Computed values

- CdHg$_2$Se$_2$Te (Cmc2$_1$, no. 36), (100) slab, 13.2 Å thick layer: DFT (PBEsol) valence band maximum below the vacuum level 5.31 eV
- HCoOCl (P6$_3$mc, no. 186), (11$\bar{2}$0) slab, 8.2 Å thick layer: HISS valence band maximum below the vacuum level 8.37 eV
- NiTeO$_4$ (Imma, no. 74), (110) slab, 6.4 Å thick layer: hybrid DFT (HSE06) (remark: not the ground state) valence band maximum below the vacuum level 6.91 eV
- CdSeO$_4$ (cadmium selenate) (Pmn2$_1$, no. 31), (100) slab, 6.6 Å thick layer: HSE06@PBE valence band maximum below the vacuum level 9.13 eV